La substituting for Al in amorphous Al$_{2}$O$_{3}$ sandwiched between Mo(110) electrodes, 8.5 angstrom from the electrode's outer atomic plane at interface no. 1, inside non-crystalline Al$_{2}$O$_{3}$, bonding partners 4 O, 8.9×10¹³ per square centimetre by HSE06 (remark: one site in one model; includes a wider rearrangement of the stack; a hybrid's energy for a metal is a doubtful reference; not checked against measurements) => formation energy at the electrode's Fermi level (against double hcp La and fcc Al) -1.43 eV
NH$_{2}$/NH-terminated amorphous Si$_{3}$N$_{4}$ (4.3 NH$_{2}$/nm², 4.3 NH/nm²), C6H6 adsorbed, slab cell with a surface area of 1.16 nm² by optB88-vdW//r²SCAN+rVV10 (remark: not checked against measurements; one patch of a glass that a learned potential made; the slab has a lower form) => non-dissociative adsorption energy (negative if bound) -0.60 eV